Computed values

Within r2SCAN, GeRh₃TeZn [#129] is found to have a volumetric mass density of 9.12 g cm⁻³, a signed distance to the hull of all other phases (positive above) of 90 meV/atom, a cohesive energy of 4.42 eV/atom and an electronic DOS g(E_F) of 0.33 per eV per atom.
FeSiW [#40] was studied in r2SCAN, where its volumetric mass density equals 12.11 g cm⁻³, its signed distance to the hull of all other phases (positive above) equals -61 meV/atom, its cohesive energy equals 6.03 eV/atom and its electronic DOS g(E_F) equals 0.48 per eV per atom.
Within r2SCAN+U+rVV10, F₁₅Mn₂Ti₂ [#4] is found to have a volumetric mass density of 2.89 g cm⁻³ and a signed distance to the hull of all other phases (positive above) of 39 meV/atom.
Within r2SCAN+rVV10, RbKSn2O3 [R-3m] is found to have a volumetric mass density of 4.47 g cm⁻³ and a cohesive energy of 4.08 eV/atom.
Within r2SCAN+rVV10, MgBe3Po2Te2 [Pmm2] is found to have a volumetric mass density of 5.74 g cm⁻³, a signed distance to the hull of all other phases (positive above) of 51 meV/atom and a cohesive energy of 3.31 eV/atom.
Experimentally, InTe (tetragonal, I4/mcm) has a density of 6.29 g/cm³. InTe [#12] was studied in r2SCAN, where its volumetric mass density equals 5.28 g cm⁻³, its signed distance to the hull of all other phases (positive above) equals 8 meV/atom and its cohesive energy equals 2.80 eV/atom.
S₂Se₄Si₂Sn [#72] was studied in r2SCAN, where its volumetric mass density equals 3.25 g cm⁻³, its signed distance to the hull of all other phases (positive above) equals 40 meV/atom and its cohesive energy equals 3.70 eV/atom.
Be₂PoTe [#156] was studied in r2SCAN+rVV10, where its volumetric mass density equals 6.22 g cm⁻³, its signed distance to the hull of all other phases (positive above) equals 13 meV/atom and its cohesive energy equals 3.46 eV/atom.
In experiments on Al2CaO6Si (pyroxene, C2/c), the density is 3.36 g/cm³. Al₂CaO₆Si [#14] was studied in r2SCAN, where its volumetric mass density equals 3.43 g cm⁻³, its signed distance to the hull of all other phases (positive above) equals 24 meV/atom and its cohesive energy equals 6.38 eV/atom.
Mg₃₂S₆Se₂₅Te [#160] was studied in r2SCAN, where its volumetric mass density equals 3.96 g cm⁻³, its signed distance to the hull of all other phases (positive above) equals 24 meV/atom and its cohesive energy equals 3.63 eV/atom.
AsMg₃N [#194] was studied in r2SCAN+rVV10, where its volumetric mass density equals 3.56 g cm⁻³, its signed distance to the hull of all other phases (positive above) equals 46 meV/atom and its cohesive energy equals 3.53 eV/atom.
In the lab, AlO3Sc (Pnma) shows a density of 4.28 g/cm³ (perovskite). orthorhombic perovskite AlO₃Sc was studied in r2SCAN, where its volumetric mass density equals 4.29 g cm⁻³, its signed distance to the hull of all other phases (positive above) equals 15 meV/atom and its cohesive energy equals 6.80 eV/atom.
Within r2SCAN+rVV10, AgMg₂Sc₂ [#139] is found to have a volumetric mass density of 3.76 g cm⁻³, a signed distance to the hull of all other phases (positive above) of 13 meV/atom, a cohesive energy of 3.16 eV/atom and an electronic DOS g(E_F) of 0.69 per eV per atom.
Within r2SCAN, Ga₂MnNi [#12] is found to have a volumetric mass density of 8.10 g cm⁻³, a signed distance to the hull of all other phases (positive above) of 88 meV/atom, a cohesive energy of 3.65 eV/atom and an electronic DOS g(E_F) of 0.40 per eV per atom.
Within r2SCAN+rVV10, MgCdSn2As4 [I-4] is found to have a volumetric mass density of 5.06 g cm⁻³, a signed distance to the hull of all other phases (positive above) of 0 meV/atom and a cohesive energy of 3.08 eV/atom.
Within r2SCAN+rVV10, S₄Se₂Ta₂V [#8] is found to have a volumetric mass density of 6.39 g cm⁻³, a signed distance to the hull of all other phases (positive above) of 30 meV/atom and a cohesive energy of 5.46 eV/atom.
As measured, NZr (NaCl type, Fm-3m) has a cohesive energy of 7.48 eV per atom. As measured, NZr (fcc, Fm-3m) has a density of 7.09 g/cm³. Within r2SCAN+rVV10, NZr [#194] (spin polarisation off) is found to have a volumetric mass density of 7.28 g cm⁻³, a cohesive energy of 7.42 eV/atom and an electronic DOS g(E_F) of 0.102 per eV per atom.
Within r2SCAN, Ca₂O₈Zr₃ [#12] is found to have a volumetric mass density of 4.30 g cm⁻³, a signed distance to the hull of all other phases (positive above) of 59 meV/atom and a cohesive energy of 6.95 eV/atom.
Within r2SCAN, Cu₂RaS₄Th [#8] is found to have a volumetric mass density of 5.78 g cm⁻³, a signed distance to the hull of all other phases (positive above) of 33 meV/atom and a cohesive energy of 4.92 eV/atom.
Within r2SCAN+U, MnV2O7 [R-3] is found to have a volumetric mass density of 2.94 g cm⁻³ and a signed distance to the hull of all other phases (positive above) of 10 meV/atom.
Within r2SCAN, Ga₂KNaO₁₂Ti₄ [#11] is found to have a volumetric mass density of 3.85 g cm⁻³, a signed distance to the hull of all other phases (positive above) of 40 meV/atom and a cohesive energy of 5.84 eV/atom.
Within r2SCAN+rVV10, Cd₄MgO₅ [#139] is found to have a volumetric mass density of 7.47 g cm⁻³, a signed distance to the hull of all other phases (positive above) of 62 meV/atom and a cohesive energy of 3.73 eV/atom.
Within r2SCAN, S₃Se₂Sn₂Sr₃ [#166] is found to have a volumetric mass density of 4.50 g cm⁻³, a signed distance to the hull of all other phases (positive above) of 95 meV/atom and a cohesive energy of 4.15 eV/atom.
Within r2SCAN, O₂₈Ta₄TcY₁₁ [#1] is found to have a volumetric mass density of 6.44 g cm⁻³, a signed distance to the hull of all other phases (positive above) of 39 meV/atom and a cohesive energy of 7.25 eV/atom.